Computed values

Task: estimate the PBE+D3(BJ) result for K4HI3 in P4/mmm (remark: doubtful).
Answer: reciprocal of the direction-averaged inverse hole effective mass 9.243 m₀